Calculated properties

compound, case, theory, remark, result
"hydroxylated α-cristobalite SiO2(101) (single silanols, 4.9 OH/nm²)", "reaction Y-O-H* + ZrCl4 → Y-O-ZrCl3* + HCl (next cycle's ligand exchange; following O-H* + YCp3 → O-Y(C5H5)2* + CpH and then O-Y(C5H5)2* + H2O → O-Y(C5H5)(OH)* + CpH and then O-Y(C5H5)(OH)* + H2O → O-Y(OH)2* + CpH; the grafted Y is bonded to three O and one OH of the surface), 1.63 nm² cell", HSE06-D3(BJ)//r²SCAN+rVV10 with a ωB97M-V cluster correction, "r2SCAN+rVV10 missed its lab check on barriers; a surface group had already gained or lost an atom, unlike in the equation; the starting fragment isn't quite the equation's", E_act (adsorbed reactants → TS) 1.40 eV; ΔE‡ relative to separated reactants -1.35 eV; reverse activation energy relative to the adsorbed products 0.08 eV; overall energy barrier including desorption (largest rise from any state to a subsequent one) 1.84 eV
(111) surface of germanium with every outermost atom terminated by a single bromine atom, "etch step Br2(g) → Br (on a further Br) + Br (on the site's neighbour Br and a further Br), with none of the surface's bonds parted (the first reaction of Br2 near the Ge-Ge back bond of (*Ge)3GeBr), 1.25 nm² cell", HSE06-D3(BJ)//r²SCAN+rVV10, r2SCAN+rVV10 missed its lab check on barriers; a lower path may exist; another bond may react more easily, E_act (adsorbed reactants → TS) 2.37 eV; E(TS) − E(separated reactants) 2.11 eV; ΔE‡_rev 0.36 eV; overall barrier height (largest energy of any state relative to any preceding state) 2.37 eV
"Si(100)-(2×1), with one H on each dimer atom", "reaction Si-H* + SiH3Me → Si-SiH2Me* + H2 (ligand exchange on a hydrogen-ended surface), 1.18 nm² cell", HSE06-D3(BJ)//r²SCAN+rVV10 with a ωB97M-V cluster correction, not checked against measurements; a lower path may exist, E_act (adsorbed reactants → TS) 2.74 eV; ΔE‡ relative to separated reactants 2.42 eV; overall energy barrier including desorption (largest rise from any state to a subsequent one) 2.74 eV
(0001)-oriented β-Si3N4 covered by NH2 and NH species at respective areal densities of 6.0 and 6.0 per nm², "etch step (*N)ZrF3 + HF(g) → *NH + ZrF4(g) (HF breaking the last Zr-N back bond; once the site has reacted with 2 HF; Zr in place of the reacting Si atom; the site also has a dative bond to *NH2), 1.50 nm² cell", HSE06-D3(BJ)//r²SCAN+rVV10, r2SCAN+rVV10 missed its lab check on barriers, E_act (adsorbed reactants → TS) 1.22 eV
"hydroxylated monoclinic ZrO2(-111), with 2.3 terminal OH, 2.3 bridging OH and 2.3 H2O per nm²", "reaction O-H* + Ti(OiPr)4 → O-Ti(OiPr)3* + iPrOH (first ligand exchange), 1.33 nm² cell", RPBE//r²SCAN+rVV10, r2SCAN+rVV10 missed its lab check on barriers, barrier height referenced to the adsorbed state 0.63 eV; apparent activation energy (TS relative to the separated reactants) 1.88 eV; reverse activation energy from the adsorbed products 0.20 eV
clean AlN(10-10), "reaction Ti(NMe2)4 → Ti(NMe2)3* + NMe2* (dissociative adsorption), 0.93 nm² cell", rev-vdW-DF2//r²SCAN+rVV10, r2SCAN+rVV10 missed its lab check on barriers; a lower path may exist; crowded by its periodic images, barrier height referenced to the adsorbed state 1.03 eV; apparent activation energy (TS relative to the separated reactants) -3.15 eV; backward reaction barrier 1.28 eV
clean NiO(100), "etch step PF3(g) → F (on 1 Ni) + PF2 (on 1 O), which forms POF2, where the POF2 is held as an anion (PF3 breaking its P-F bond), 1.38 nm² cell", r²SCAN+rVV10, not checked against measurements; no Hubbard U, Ea from an intermediate 1.01 eV; energy of the transition state relative to the isolated reactants 0.03 eV; reverse activation barrier relative to an intermediate 0.52 eV; highest overall barrier between any state and a later state on the energy profile 1.01 eV
fluorinated α-phase Al2O3(0001) with 15.3 F per square nanometre, "ligand transfer F* + SnCl4 → Cl* + SnFCl3, which hands Cl to a top Al atom (originally bonded to 3 O and 3 F), 1.37 nm² cell", HSE06-D3(BJ)//r²SCAN+rVV10, r2SCAN+rVV10 missed its lab check on barriers; a lower path may exist; a surface atom is also pulled from its site, E(TS) − E(adsorbed state) 2.80 eV; energy of the transition state relative to the isolated reactants 2.29 eV; reverse activation barrier relative to an intermediate 0.22 eV
bare monoclinic HfO2(-111), "reaction AlMe2(OiPr) → AlMe(OiPr)* + Me* (dissociative adsorption), 1.31 nm² cell", r²SCAN+rVV10, this method missed its lab check on barriers; a lower path may exist, E_act (adsorbed reactants → TS) 0.61 eV; ΔE‡ relative to separated reactants -2.89 eV; ΔE‡_rev 0.29 eV
"otherwise adsorbate-free Si0.5Ge0.5(001) 2×1 surface, epitaxially strained to Si (−2.0%)", "reaction SiH2CH3* → SiH2* + CH3* (decomposition of an adsorbed fragment; the group's CH3 moves to a surface Si atom that is two bonds from its site, and its Si atom bonds to a surface Ge atom that is two bonds from its site) at the two atoms of one dimer (Si-SiH2CH3 and Si-H), 2.36 nm² cell", rev-vdW-DF2//r²SCAN+rVV10, "r2SCAN+rVV10 missed its lab check on barriers; a lower path may exist; a state with two lone dangling bonds may have a lower, spin-polarized form; may be too high, as neighbouring dimers tilt alike at a saddle; one random arrangement of the alloy; the reference surface relaxed to a lower form", activation energy 1.22 eV; backward reaction barrier 0.96 eV
hydroxylated cubic bixbyite In2O3(111) with 3.4 bridging OH groups per nm², "reaction O-H* + Ti(OiPr)4 → O-Ti(OiPr)3* + iPrOH (first ligand exchange), 1.78 nm² cell", HSE06-D3(BJ)//r²SCAN+rVV10, r2SCAN+rVV10 missed its lab check on barriers; a more strongly bound state lies off this path, barrier height referenced to the adsorbed state 0.41 eV
"hydroxylated hexagonal La2O3(0001), with 10.0 OH per nm²", "reaction O-H* + InMe3 → O-InMe2* + CH4 (first ligand exchange), 1.20 nm² cell", HSE06-D3(BJ)//r²SCAN+rVV10, r2SCAN+rVV10 missed its lab check on barriers, barrier height referenced to the adsorbed state 0.82 eV; apparent activation energy (TS relative to the separated reactants) -0.93 eV